First-principles data

diffusion of the pair of substitutional Al and a vacancy on Si sites along the Σ5 (310)[001] symmetric tilt grain boundary in fluorite NiSi2; DFT (PBEsol) (remark: not checked against measurements); defect formation energy at the boundary minus that of the same defect in bulk NiSi2: 0.33 eV
diffusion of the pair of substitutional S and a vacancy on Si sites along the coincidence interface of Si-terminated NiSi2(111) with O-terminated α-quartz SiO2(0001), matched at 7:4 surface cells, rotated by 19.1°, SiO2 strained by 2.4% and 2.4%; r2SCAN meta-GGA (remark: this method missed its lab check; an idealized interface; metastable, as the host can rebuild around the defect); defect formation energy at the boundary minus that of the same defect in bulk NiSi2: -1.24 eV